Crystal	Symmetry	Case	Method	Remark	Result
HfN3Nb2	I4/mmm	+2% strain along [001], no Poisson relaxation	PET-MAD-S 1.6 (machine-learned potential)	-	total energy per atom referenced to zero strain 5.168 meV per atom; tension-positive uniaxial stress 7.368 GPa
ordered Sn0.375Ge0.0625Si0.5625	R3m	-1.5% [11-20] uniaxial strain	GFN1-xTB (tight binding)	-	total energy per atom referenced to zero strain 0.585 meV per atom; tension-positive uniaxial stress -0.682 GPa
ordered KTa0.5Nb0.5O3	P4/mmm	+1% isotropic strain within the (001) plane	PBE	-	total energy per atom referenced to zero strain 3.485 meV per atom; average in-plane stress (σxx + σyy)/2 (tensile > 0) 4.184 GPa
Ba2SnTiO6	Amm2	+3% uniaxial strain along [010], other dimensions held	rigid-ion Morse (force field)	doubtful	total energy per atom referenced to zero strain 10.25 meV per atom; tension-positive uniaxial stress 7.856 GPa